Simulation summary

Q: What does DFT (PBE) give for tetragonal Mg5Zn2O7 (I4/mmm)?
A: The electron band mass is 0.30 mₑ.

Task: estimate the DFT (PBE) result for orthorhombic ordered CsPbCl1.5Br1.5 (Pmmm) (+2.4% uniaxial strain along [010]).
Answer: orientationally averaged effective hole mass (harmonic average) 0.175 mₑ

Q: What does HSE06@PBE give for tetragonal ordered Ba0.8Ca0.2SnO3 (P4/mmm)?
A: The calculated minimum vertical band gap is 3.216 eV.

Task: estimate the optB86b-vdW result for orthorhombic MgCd2SnO4 (Amm2).
Answer: electron band mass 0.35 mₑ